DFT results

- Langmuir–Hinshelwood step Al(N(CH<sub>3</sub>)<sub>2</sub>)* + H* → Al* + HN(CH<sub>3</sub>)<sub>2</sub>* on CoAl(110) (Al/Co termination): harmonic transition-state theory on r2SCAN+rVV10//rev-vdW-DF2 (remark: the same calculation in rev-vdW-DF2 missed its lab check on barriers; the saddle is only one stage's, and another may be higher; DFT didn't follow the whole path; the slab's lower magnetic state isn't used) log10 of the forward rate constant in s⁻¹ (200 °C, per site at unit coverages) -7.5, log10 of the forward rate constant in s⁻¹ (300 °C, per site at unit coverages) -4.0, log10 of the forward rate constant in s⁻¹ (400 °C, per site at unit coverages) -1.5, log10 of the backward rate constant in s⁻¹ (300 °C, per site at unit coverages) 7.9
- decomposition of surface-bound CCHCHO to surface-bound CCHCO and hydrogen adatom on Ir(111): harmonic transition-state theory on RPBE//rev-vdW-DF2 log10 of the forward rate constant in s⁻¹ (200 °C) 8.8, log10 of the forward rate constant in s⁻¹ (300 °C) 9.6, log10 of the forward rate constant in s⁻¹ (400 °C) 10.2, log10 of the backward rate constant in s⁻¹ (300 °C, per site at unit coverages) 6.6
- reaction NbH2(Cp)* → NbH(Cp)* + H* on Si-terminated NbSi2(10-12): harmonic transition-state theory on rev-vdW-DF2 (remark: this method missed its lab check on barriers; the surface itself rearranges) log10 of the forward rate constant in s⁻¹ (200 °C) 10.7, log10 of the forward rate constant in s⁻¹ (300 °C) 11.2, log10 of the forward rate constant in s⁻¹ (400 °C) 11.5
- surface step Al(CH<sub>3</sub>)<sub>2</sub>* + ScI<sub>3</sub>* → Al(CH<sub>3</sub>)<sub>2</sub>I* + ScI<sub>2</sub>* on the Al/Sc-terminated (111) face of Al<sub>3</sub>Sc: harmonic transition-state theory on RPBE//rev-vdW-DF2 (remark: the saddle is only one stage's, and another may be higher; the barrier may be too low, as DFT didn't follow the whole path; DFT didn't follow the whole path) log10 of the forward rate constant in s⁻¹ (200 °C, per site at unit coverages) 3.8, log10 of the forward rate constant in s⁻¹ (300 °C, per site at unit coverages) 5.6, log10 of the forward rate constant in s⁻¹ (400 °C, per site at unit coverages) 6.6, log10 of the backward rate constant in s⁻¹ (300 °C, per site at unit coverages) 13.1
- OH* dissociation to H* and O* on γ-TiAl(110) with Al termination: harmonic transition-state theory on r2SCAN+rVV10//rev-vdW-DF2 (remark: the same calculation in rev-vdW-DF2 missed its lab check on barriers; the slab's lower magnetic state isn't used) log10 of the forward rate constant in s⁻¹ (200 °C) 8.4, log10 of the forward rate constant in s⁻¹ (300 °C) 9.2, log10 of the forward rate constant in s⁻¹ (400 °C) 9.7, log10 of the backward rate constant in s⁻¹ (300 °C, per site at unit coverages) -3.6
- reaction AlH2(N(CH3)3)* → AlH(N(CH3)3)* + H* on Al-terminated θ-CuAl2(001): harmonic transition-state theory on r2SCAN+rVV10//rev-vdW-DF2 (remark: the same calculation in rev-vdW-DF2 missed its lab check on barriers; the surface itself rearranges) log10 of the forward rate constant in s⁻¹ (200 °C) 8.1, log10 of the forward rate constant in s⁻¹ (300 °C) 9.0, log10 of the forward rate constant in s⁻¹ (400 °C) 9.7, log10 of the backward rate constant in s⁻¹ (300 °C, per site at unit coverages) 11.8
- decomposition of surface-bound CH<sub>3</sub>CNHCH to surface-bound CH<sub>3</sub>CNHC and hydrogen adatom on Ru(10-15): harmonic transition-state theory on RPBE//rev-vdW-DF2 log10 of the forward rate constant in s⁻¹ (200 °C) 10.6, log10 of the forward rate constant in s⁻¹ (300 °C) 11.1, log10 of the forward rate constant in s⁻¹ (400 °C) 11.4, log10 of the backward rate constant in s⁻¹ (300 °C, per site at unit coverages) 2.2
- carbon-depositing step CNH* → NH* + C* on the (110) face of tungsten: harmonic transition-state theory on RPBE//rev-vdW-DF2 log10 of the forward rate constant in s⁻¹ (200 °C) 3.5, log10 of the forward rate constant in s⁻¹ (300 °C) 5.2, log10 of the forward rate constant in s⁻¹ (400 °C) 6.4, log10 of the backward rate constant in s⁻¹ (300 °C, per site at unit coverages) -4.9